## Al2WO6 (Pbcn), start: r²SCAN
G0W0@r2SCAN results
least direct gap by G0W0 from r2SCAN: 4.55 eV
excess of the least direct gap over the band gap by G0W0 from r2SCAN: 0.02 eV

## Ta3N5 (tantalum(V) nitride) (Cmcm)
G0W0@r2SCAN results
least direct gap by G0W0 from r2SCAN: 2.46 eV
excess of the least direct gap over the band gap by G0W0 from r2SCAN: 0.26 eV

## KH2PO4 (Fdd2)
G0W0@r2SCAN results
least direct gap by G0W0 from r2SCAN: 9.30 eV
excess of the least direct gap over the band gap by G0W0 from r2SCAN: 0.00 eV
measured: KH2PO4 (I-42d): band gap = 6.95 eV (298 K)

## CsSrSi2NH6F22 (P1), start: r²SCAN
G0W0@r2SCAN results
least direct gap by G0W0 from r2SCAN: 10.82 eV
excess of the least direct gap over the band gap by G0W0 from r2SCAN: 0.00 eV

## NaTi(HF2)F4 (P-1)
G0W0@r2SCAN results
least direct gap by G0W0 from r2SCAN: 9.31 eV
excess of the least direct gap over the band gap by G0W0 from r2SCAN: 0.01 eV

## K8Sr2W4ReO20(AsO4) (P1), start: r²SCAN
G0W0@r2SCAN results
least direct gap by G0W0 from r2SCAN: 5.81 eV
excess of the least direct gap over the band gap by G0W0 from r2SCAN: 0.02 eV

## RbAg(NO3)F (P-6m2)
G0W0@r2SCAN results
least direct gap by G0W0 from r2SCAN: 5.46 eV
excess of the least direct gap over the band gap by G0W0 from r2SCAN: 0.64 eV

## K4Ti2NH2OF15 (P1)
G0W0@r2SCAN results
least direct gap by G0W0 from r2SCAN: 7.20 eV
excess of the least direct gap over the band gap by G0W0 from r2SCAN: 0.02 eV

## CsBaSi2NH6F22 (P1)
G0W0@r2SCAN results
least direct gap by G0W0 from r2SCAN: 10.75 eV
excess of the least direct gap over the band gap by G0W0 from r2SCAN: 0.02 eV

## NaLiLu2(NO3)8 (P1), start: r²SCAN
G0W0@r2SCAN results
least direct gap by G0W0 from r2SCAN: 8.11 eV
excess of the least direct gap over the band gap by G0W0 from r2SCAN: 0.02 eV

## Pb3SnTe4 (P4/mmm)
G0W0@r2SCAN results
least direct gap by G0W0 from r2SCAN: 0.71 eV
excess of the least direct gap over the band gap by G0W0 from r2SCAN: 0.00 eV

## HgBrF2 (P21/c), start: r²SCAN
G0W0@r2SCAN results
least direct gap by G0W0 from r2SCAN: 3.13 eV
excess of the least direct gap over the band gap by G0W0 from r2SCAN: 0.44 eV

## Ba4Sb2O9 (P21/c), start: r²SCAN
G0W0@r2SCAN results
least direct gap by G0W0 from r2SCAN: 4.25 eV
excess of the least direct gap over the band gap by G0W0 from r2SCAN: 0.00 eV

## Li6ZnV3O3H6F23 (R3), start: r²SCAN
G0W0@r2SCAN results
least direct gap by G0W0 from r2SCAN: 9.15 eV
excess of the least direct gap over the band gap by G0W0 from r2SCAN: 0.00 eV